Calculated properties

Neutral $\mathrm{Sc_{i}}$ in orthorhombic Sc$_3$Se (Pnma) (Se-rich limit, 32-atom supercell) was studied in r²SCAN+D3(BJ), where its formation enthalpy equals 3.86 eV. Neutral $\mathrm{V_{Zn}}$ (site 7 of 8) in monoclinic Zn$_8$S$_3$Te$_5$ (Pm) (pure-element reservoirs, 32-atom supercell) was studied in DFT (r2SCAN), where its formation enthalpy equals 2.54 eV. A neutral H interstitial in Mg6CdZnO8 (Cmmm) (32-atom cell, from the pure elements) was studied in DFT (LDA), where its formation enthalpy equals 2.12 eV. Within PET-OMat-S (machine-learned potential), neutral $\mathrm{H_{i}}$ in triclinic Y$_6$BiP$_2$Te$_3$ (P$\bar{1}$) (pure-element reservoirs, 36-atom supercell) is found to have a formation enthalpy of 0.21 eV. Neutral $\mathrm{V_{Rh}}$ (site 3 of 3) in orthorhombic WIrRh$_2$ (Amm2) (pure-element reservoirs, 32-atom supercell) was studied in PET-OMAD-S (machine-learned potential), where its formation enthalpy equals 2.72 eV. Neutral $\mathrm{Ga_{i}}$ in orthorhombic GaAlSb$_2$ (C222) (pure-element reservoirs, 24-atom supercell) was studied in r²SCAN+D4 (remark: doubtful: it includes the strain energy of another functional's geometry), where its formation enthalpy equals 2.04 eV. Within optB88-vdW, neutral $\mathrm{V_{Au}}$ (site 5 of 7) in orthorhombic Au$_{13}$Cu$_3$ (Amm2) (Au-rich limit, 32-atom supercell) (remark: doubtful: it includes the strain energy of another functional's geometry) is found to have a formation enthalpy of 0.49 eV. Neutral $\mathrm{Ca_{In}}$ in orthorhombic Ca$_5$InSi$_2$ (Fmmm) (pure-element reservoirs, 32-atom supercell) was studied in hybrid DFT (HSE06) (remark: doubtful: it includes the strain energy of another functional's geometry), where its formation enthalpy equals 2.27 eV. Within hybrid DFT (HSE06), neutral $\mathrm{V_{Sc}}$ (site 2 of 2) in monoclinic Sc$_6$Se$_5$S (C2/m) (pure-element reservoirs, 36-atom supercell) (remark: doubtful: it includes the strain energy of another functional's geometry) is found to have a formation enthalpy of 1.15 eV. A neutral Mo vacancy (next to 8 Mo) in TiTa2Mo5 (I4/mmm) (32-atom cell, from the pure elements) was studied in DFT (r2SCAN), where its formation enthalpy equals 4.57 eV. Within hybrid DFT (HSE06), neutral $\mathrm{Pd_{V}}$ in hexagonal V$_3$Pd$_4$ (P6/mmm) (Pd-rich limit, 28-atom supercell) (remark: doubtful: it includes the strain energy of another functional's geometry) is found to have a formation enthalpy of -0.50 eV. Within DFT (r2SCAN), neutral $\mathrm{V_{H}}$ (6-fold site) in tetragonal Cs$_3$CdH$_5$ (I4/mcm) (pure-element reservoirs, 36-atom supercell) is found to have a formation enthalpy of 0.97 eV. Neutral $\mathrm{V_{S}}$ (site 3 of 5) in monoclinic Mg$_2$Pb$_5$S$_5$Se$_2$ (Cm) (pure-element reservoirs, 42-atom supercell) was studied in hybrid DFT (HSE06), where its formation enthalpy equals 2.07 eV. Within PET-OMat-S (machine-learned potential), neutral $\mathrm{V_{La}}$ in trigonal SrLaAg$_2$Ge$_2$ (P$\bar{3}$m1) (pure-element reservoirs, 24-atom supercell) is found to have a formation enthalpy of 4.22 eV. A neutral S vacancy (site 3 of 8) in WMo2SnS8 (P3m1) (36-atom cell, from the pure elements) was studied in PET-MAD-S 1.6 (machine-learned potential) (remark: doubtful: it includes the strain energy of another functional's geometry), where its formation enthalpy equals -0.58 eV. Neutral $\mathrm{As_{Ga}}$ (next to 3 P and 1 Sb) in rhombohedral Ga$_4$PAsSb$_2$ (R3m) (pure-element reservoirs, 32-atom supercell) was studied in SCAN+rVV10 (remark: doubtful: it includes the strain energy of another functional's geometry), where its formation enthalpy equals 1.70 eV. Within DFT (r2SCAN), neutral $\mathrm{V_{Cu}}$ in orthorhombic PdCuGaO$_4$ (Imma) (pure-element reservoirs, 28-atom supercell) is found to have a formation enthalpy of 1.66 eV. Neutral $\mathrm{V_{S}}$ (site 4 of 5) in monoclinic Zn$_6$S$_5$Se (Pm) (pure-element reservoirs, 24-atom supercell) was studied in DFT (r2SCAN), where its formation enthalpy equals 4.20 eV. Within DFT-PBEsol, neutral $\mathrm{Vac_{N}}$ (site 3 of 3) in orthorhombic Nb$_4$VC$_2$N$_3$ (Amm2) (pure-element reservoirs, 50-atom supercell) is found to have a formation enthalpy of 3.23 eV. Neutral $\mathrm{Vac_{O}}$ (site 3 of 4) in monoclinic V$_3$SnO$_8$ (P2) (pure-element reservoirs, 24-atom supercell) was studied in BLYP (remark: doubtful: it includes the strain energy of another functional's geometry), where its formation enthalpy equals 4.35 eV. Within hybrid DFT (HSE06), neutral $\mathrm{V_{Ti}}$ in rhombohedral TiTaNb$_2$C$_3$ (R3m) (pure-element reservoirs, 28-atom supercell) (remark: doubtful: it includes the strain energy of another functional's geometry) is found to have a formation enthalpy of 6.94 eV. Within MACE-MPA-0 (machine-learned potential), neutral $\mathrm{Pt_{Al}}$ in tetragonal Pt$_2$CuAl (P4/mmm) (pure-element reservoirs, 32-atom supercell) is found to have a formation enthalpy of 2.56 eV. Neutral $\mathrm{Zn_{i}}$ in monoclinic Ba$_2$Zn$_3$In$_2$ (C2/m) (pure-element reservoirs, 28-atom supercell) was studied in hybrid DFT (HSE06) (remark: doubtful: it includes the strain energy of another functional's geometry), where its formation enthalpy equals 0.18 eV. Within rev-vdW-DF2, a neutral Pd vacancy (next to 4 Cu, 4 Pd and 4 Sn) in Pd2CuSn (P4/mmm) (32-atom cell, from the pure elements) (remark: doubtful: it includes the strain energy of another functional's geometry) is found to have a formation enthalpy of 0.97 eV.